{"formula": "(1 1 1)-oriented L12 PdPt₃ surface", "case": "6.9 Å thick", "xc": "GGA-PBEsol", "density of states within about 0.2 eV of the Fermi level [states/eV per atom]": 2.213}
{"formula": "hcp Hf", "sg": "P63/mmc", "case": "(10-10) surface, 10.9 Å film", "xc": "rev-vdW-DF2", "density of states within about 0.2 eV of the Fermi level [states/eV per atom]": 1.323}
{"formula": "(0 1 0)-oriented marcasite iron ditelluride surface", "sg": "Pnnm, #58", "case": "12.5 Å thick", "xc": "GGA-PBE", "remark": "doubtful", "density of states within about 0.2 eV of the Fermi level [states/eV per atom]": 0.760}
{"formula": "(1 0 1)-oriented PtAl surface", "sg": "P4/mmm, #123", "case": "12.8 Å thick", "xc": "LDA", "density of states within about 0.2 eV of the Fermi level [states/eV per atom]": 0.281}
{"formula": "(0 1 0)-oriented B27 titanium monosilicide surface", "case": "5.4 Å thick", "xc": "r²SCAN", "density of states within about 0.2 eV of the Fermi level [states/eV per atom]": 0.481}
{"formula": "Fe₂Ni₃", "sg": "Immm, #71", "xc": "LDA", "density of states within about 0.2 eV of the Fermi level [states/eV per atom]": 0.889, "spin polarisation near the Fermi level [%]": -62.02, "largest spin moment on one atom [μB]": 2.611}
{"formula": "(1 0 0)-oriented Pd₂GeSi surface", "sg": "P2₁, #4", "case": "14.8 Å thick", "xc": "GGA-PBEsol", "density of states within about 0.2 eV of the Fermi level [states/eV per atom]": 0.377}
{"formula": "Na₂CuInP₂", "case": "(001)-oriented slab, roughly 7 Å in thickness, outermost Na sites occupied by Hg", "xc": "r2SCAN+D3(BJ)", "density of states within about 0.2 eV of the Fermi level [states/eV per atom]": 0.511}
{"formula": "(0 0 1)-oriented orthorhombic platinum monosilicide surface", "case": "9.0 Å thick", "xc": "GGA-PBE", "density of states within about 0.2 eV of the Fermi level [states/eV per atom]": 0.450}
{"formula": "(0 0 1)-oriented nickel surface", "case": "5.2 Å thick", "xc": "WC", "density of states within about 0.2 eV of the Fermi level [states/eV per atom]": 1.613, "spin polarisation near the Fermi level [%]": -76.88, "largest spin moment on one atom [μB]": 0.763}
{"formula": "(1 0 0)-oriented LaCu₂Ge₂ surface", "sg": "I4/mmm, #139", "case": "6.3 Å thick", "xc": "GGA-PBE", "density of states within about 0.2 eV of the Fermi level [states/eV per atom]": 0.562}
{"formula": "MnZnTe₂", "case": "(10-10)-oriented slab, roughly 11 Å in thickness, outermost Te sites occupied by Se", "xc": "PW91", "density of states within about 0.2 eV of the Fermi level [states/eV per atom]": 0.337, "spin polarisation near the Fermi level [%]": 7.48, "largest spin moment on one atom [μB]": 4.093}